First-principles data

the gas-phase reaction Ti(NEt2)4 + HF → TiF(NEt2)3 + HNEt2 by transition-state theory on ωB97M(2)//PBE0-D3(BJ) (remark: not checked against measurements; the reactants first form a complex; the barrier from the reactants' complex may be much higher) → log10 of the effective first-order rate constant in s⁻¹ for 100 Pa of coreactant at 200 °C 6.0, log10 of the effective first-order rate constant in s⁻¹ for 100 Pa of coreactant at 300 °C 5.2, log10 of the effective first-order rate constant in s⁻¹ for 100 Pa of coreactant at 400 °C 4.7
amorphous In-Ga-Zn oxide (In:Ga:Zn = 2:1:3), Zn atom (bonded to 4 O; 3.47 Å from the defect) at an O vacancy (charge +2; the missing O was bonded to 2 In, 1 Ga and 1 Zn; nearest metals In at 2.4 Å, In at 2.5 Å, Zn at 2.6 Å, Ga at 2.8 Å and Zn at 2.9 Å) by HSE06 on r2SCAN geometries (remark: such values missed their lab check; a learned potential made the glass) → ⁶⁷Zn NMR quadrupolar coupling parameter C_Q -9.3 MHz
β-Si3N4, H–Ti complex (H_i–Ti_Si), charge -2, spin 1/2, about Cs symmetry, nucleus: H with 2 Si at 1.75 Å and 1 Ti at 1.78 Å, part of the defect, 1.78 Å from the atom with the most spin by hybrid DFT (HSE06) → ¹H isotropic hyperfine coupling constant -15.7 MHz, electron–nuclear dipolar coupling A_dip of ¹H (A∥ = A_iso + 2A_dip) 11.1 MHz, Voronoi atomic spin population ρ 0.013 electrons, spin-up minus spin-down s occupation in the atom's PAW sphere -0.004 electrons
MoF4 adsorbed on Mo(110) with an O precoverage of 8.0 nm⁻², surface cell area 1.12 nm² by rev-vdW-DF2 (remark: this method missed its lab check on clean surfaces; the layer rearranges into a higher form than its reference, and a lower one may exist) → E_ads (negative if bound) -3.25 eV, change in adsorbate binding energy from the clean surface (positive = weakened, negative = strengthened) 1.08 eV
Ge-for-Sn substitution in suspended single-layer SnS with puckered (phosphorene-like) structure by rev-vdW-DF2 (remark: an unsure charge correction; such values missed their lab check) → transition level (0/2+) above E_v -0.33 eV, transition level (0/2+) below E_c 1.84 eV, Fermi-level position of the +2/0 charge-state transition, with the vacuum level as zero -5.12 eV
HfO2/SiO2/Si(001), O atom (bonded to 3 Hf at 1.97 to 2.27 Å; 3.6 Å into the amorphous HfO2 from the SiO2/HfO2 interface nearest the channel's lower face) in a stack by PBEsol ΔSCF on HSE06 geometries (remark: atoms' shifts narrowly missed their lab check; one small model of the interface; a final state kept from drawing electrons into an empty level; includes this model's interface dipole) → O 1s core-level shift relative to the mean binding energy inside the amorphous SiO2 on the channel's top face -1.29 eV, O 1s core-level shift in the initial-state approximation, relative to the average for atoms inside the amorphous SiO2 covering the top face of the channel 0.01 eV, screening contribution to the O 1s binding-energy shift, referenced to the average inside the amorphous SiO2 on top of the channel -1.30 eV
gaseous GeH3(SH), name: (sulfanyl)germane by PBE0-D3(BJ)//ωB97X-D3(BJ) (remark: not checked against measurements; the ion is at best metastable) → EA_ad -0.07 eV, vertical detachment energy of the anion 1.51 eV
Si-N cleavage reaction in silicon nitride wet etching by aqueous OH⁻ (model cluster Si(NH2)2F-NH2), 3 extra explicit H2O, [etchant] = 1 M, associative pathway by PBE0-D3(BJ)/SMD//B3LYP-D4 (remark: this method missed its lab check) → ΔG_IM4 relative to the sum of the isolated reactants (adduct, T = 25 °C) -4.4 kJ/mol, Gibbs free energy of the product complex relative to the separated reactants at 25 °C -39.6 kJ/mol
Si(110) surface with all other sites capped by H, band of the Si-H stretch of SiH bonded to three Si (2 modes per cell) at the reacting site after the step Cl* + H* → HCl(g) (at two bonded surface atoms (Si-Cl and Si-H)), cell area 1.3 nm² by rev-vdW-DF2 (remark: the product may have lower forms) → mean bond distance of the stretching bonds 1.509 angstrom
Ge, vacancy–vacancy complex (V_Ge–V_Ge), at the measured lattice, charge -1, spin 1/2, about Cs symmetry, nucleus: Ge with 4 Ge at 2.45 to 2.50 Å, 4.48 Å from the atom with the most spin, mean of 2 alike by PBEsol on HSE06 geometries (remark: this charge is never the stable one; another electronic state than HSE06's; may be spin-contaminated; the isotropic part lacks core polarization) → ⁷³Ge Fermi contact hyperfine interaction -3.49 MHz, ⁷³Ge axial hyperfine parameter b (defined by A∥ = a + 2b) -0.57 MHz
clean TiN(100), reaction [C4H3S]* + MoO2Cl2 → Cl* + [C4H3S]MoO2Cl* at a full inhibitor layer of thiophene (bound by thiophene → C4H3S* + ½ H2; 3.9 per nm²), 1.78 nm² supercell, gas pressure 10 Pa by transition-state theory on optB88-vdW//r2SCAN+rVV10 (remark: not checked against measurements; its electronic state is in doubt; other bonds change too; the product can fall back, so it assumes a further step that takes 1 s; with estimated vibrations) → log10 of the net rate per site in s⁻¹ at 250 °C, ignoring competing reactions 4.1, log10 of the net rate per site in s⁻¹ at 400 °C, ignoring competing reactions 0.6, log10 of the net rate per site in s⁻¹ at 550 °C, ignoring competing reactions -2.0
AlN(0001) with 3/4 ML NH2 and 1/4 ML NH3 on the top-layer Al atoms, reaction Ru(tmm)(CO)3 → Ru(tmm)(CO)2* + CO (Ru(tmm)(CO)3 = tricarbonyl(trimethylenemethane)ruthenium), 1.00 nm² supercell, gas pressure 10 Pa by transition-state theory on ωB97M-V//r2SCAN+rVV10 (remark: r2SCAN+rVV10 missed its lab check on sticking probabilities; the polar slab has an unscreened field; the saddle may be that of another motion) → log10 of the net rate per site in s⁻¹ at 150 °C, ignoring competing reactions -18.2, log10 of the net rate per site in s⁻¹ at 250 °C, ignoring competing reactions -14.7, log10 of the net rate per site in s⁻¹ at 350 °C, ignoring competing reactions -12.3, log10 of the net rate per site in s⁻¹ at 450 °C, ignoring competing reactions -10.5
transition state of the gas-phase reaction Al(CH3CH(CH3)O)(CH3)2 + Si(CH3)(OSiH3)3 → Al(CH3)3 + Si(OSiH3)3(OCH(CH3)2), singlet path; second reactant: a molecular model of a methyl; surface modeled: a low-k organosilicate by ωB97X-D3(BJ) (remark: another of the model's groups binds in the highest saddle, which may lie too low) → length of the Al-O bond being cleaved 1.80 angstrom, MBO(Al–O) for the breaking bond 0.69, length of the Si-C bond being cleaved 2.02 angstrom, MBO(Si–C) for the breaking bond 0.83, Al-C distance (forming bond) 2.27 angstrom, Mayer bond order between the bond-forming Al and C atoms 0.40
gaseous Zr(NHMe)(OMe)3, name: trimethoxo(methylamido)zirconium by PBE0-D3(BJ)//ωB97X-D3(BJ) (remark: not checked against measurements; the ion is at best metastable) → EA_ad -0.40 eV, vertical detachment energy of the anion 0.61 eV
cleavage of chlorine from surface-bound Ta(CH3)2Cl2, with Ta(CH3)2Cl and Cl both staying adsorbed, on Al3Ta(110) terminated by aluminum by r2SCAN+rVV10//rev-vdW-DF2 (remark: this method puts whole depositions too far uphill) → energy of reaction with all species adsorbed separately 0.31 eV
gas-phase dissociative ionization e⁻ + SnMe3F → SnMe2F⁺ + CH3 + 2 e⁻ by PBE0-D3(BJ)//ωB97X-D3(BJ) (remark: not checked against measurements) → thermodynamic energy threshold E_thr at 0 K 9.93 eV
CH2C on the Si-terminated (111) surface of C54-phase TiSi2 by optB88-vdW//rev-vdW-DF2 (remark: the same calculation in rev-vdW-DF2 missed its lab check) → formation energy relative to CH4(g) and H2(g) 2.32 eV
titanium silicide (TiSi) (Pnma), (110) surface plane, outer planes as cut: Ti/Si/Si/Ti at depths of 0.0/0.4/0.7/1.1 Å, axes: 6.5 × 3.6 × 5.0 Å by rev-vdW-DF2 (remark: not checked against measurements) → WF 4.25 eV
amorphous Ir45Ta55 with one iridium atom removed, site-averaged by PBEsol on r2SCAN geometries (remark: not checked against measurements; a learned potential made the glass; only 2 sites gave a value; sites were chosen for an easy hop of the host's atom) → vacancy-mediated migration barrier of an adjacent Ir atom into the empty site 1.14 eV
Pca2₁ Hf0.5Zr0.5O2 with 3.12% Ce on the cation sites, cell and ions relaxed to zero stress, single Zr16Hf15CeO64 SQS cell by r2SCAN+rVV10 → ρ 8.150 g/cm3, effective polar phonon frequency 305 cm⁻¹
amorphous InGaZnO4 of low density (5.53 g/cm³), O vacancy (charge +1; the missing O was bonded to 3 In and 1 Ga; nearest metals Ga at 2.2 Å, In at 2.3 Å, In at 2.4 Å, In at 2.8 Å and In at 3.0 Å) by HSE06 on r2SCAN geometries (remark: not checked against measurements; a learned potential made the glass; this form is never the stable one in HSE06) → rms width of the whole ESR spectrum from In, Ga and H hyperfine coupling 565.0 mT, residual In, Ga and H hyperfine-induced ESR width without the dominant nucleus (SD of the full spectrum about its centre) 9.6 mT, PR_spin (fraction of cell, ≈170 atoms) 0.027
non-crystalline Ga-Zn oxide of metal composition Ga:Zn = 5:1, O atom (bonded to 2 Ga and 1 Zn; 3.95 Å from the defect) at interstitial H (charge +1; as a hydroxyl; nearest metals Ga at 2.5 Å, Ga at 2.5 Å, Zn at 2.5 Å, Zn at 2.5 Å and Ga at 2.6 Å) by LAK on r2SCAN geometries (remark: such values missed their lab check; a learned potential made the glass; includes a lasting rearrangement of the glass) → ¹⁷O QCC (C_Q) 5.07 MHz
tantalum carbide (TaC) (Fm-3m), Cu diffusing by the vacancy mechanism, substitutional on the C site, paired with a C vacancy, chemical potentials limited by the elemental phases or spontaneous vacancy formation, competing compounds neglected by PBEsol on r2SCAN geometries (remark: the same calculation in r2SCAN missed its lab check; diffusion in real samples may be far faster) → activation energy of diffusion with equilibrium vacancies, Ta-rich 2.82 eV, activation energy of diffusion with equilibrium vacancies, C-rich 3.25 eV
vapor-phase SiH4 addition to MoOCl3 producing MoH(SiH3O)Cl3 by transition-state theory with Eckart tunneling on ωB97M-V//ωB97X-D3(BJ) (remark: not checked against measurements; may be far slower at low pressure) → log10 of the per-collision reaction probability at 100 °C in the high-pressure limit -14.8, log10 of the per-collision reaction probability at 200 °C in the high-pressure limit -12.7, log10 of the per-collision reaction probability at 300 °C in the high-pressure limit -11.3, log10 of the per-collision reaction probability at 400 °C in the high-pressure limit -10.2